Calculated properties

Q: What does r²SCAN give for Mg2CaHgSe4 (space group R3m, rhombohedral) (remark: doubtful: it includes the strain energy of another functional's geometry)?
A: The ΔHf is -1.28 eV/atom.

Q: What does PBEsol give for Si4Ge2CSn (space group P3m1, trigonal) (ordered, space group P3m1, 27% unlike pairs)?
A: The ΔHf is 0.32 eV/atom.

Task: estimate the WC result for AlCo3 (space group P-6m2, hexagonal) (remark: doubtful: it includes the strain energy of another functional's geometry).
Answer: ΔHf -0.06 eV/atom

Task: estimate the PBE result for Er4Dy7Mn4Pb9 (space group Cmmm).
Answer: ΔHf -0.24 eV/atom

Task: estimate the PBE result for Hf2InC MAX phase (space group P63/mmc, hexagonal) (remark: doubtful: it includes the strain energy of another functional's geometry).
Answer: ΔHf -0.78 eV/atom

Q: What does optB88-vdW give for ZrSiS (space group P4/nmm, tetragonal)?
A: The ΔHf is -1.36 eV/atom.

Task: estimate the PBEsol result for KBiHf2O6 (space group Amm2, orthorhombic).
Answer: ΔHf -2.74 eV/atom

Task: estimate the LDA result for TaNbCN (space group Pmm2, orthorhombic) (remark: doubtful: it includes the strain energy of another functional's geometry).
Answer: ΔHf -0.92 eV/atom

Task: estimate the PBEsol result for La2ScTl9 (space group P-3m1, trigonal).
Answer: ΔHf -0.32 eV/atom

Task: estimate the PBEsol result for PdNiSi2 (space group Pmm2, orthorhombic).
Answer: ΔHf -0.54 eV/atom

Task: estimate the LDA result for ScVH2 (space group Pmmm) (remark: doubtful: it includes the strain energy of another functional's geometry).
Answer: ΔHf -0.38 eV/atom

Q: What does PBEsol give for LaYSc2O6 (space group P4/mmm)?
A: The ΔHf is -3.31 eV/atom.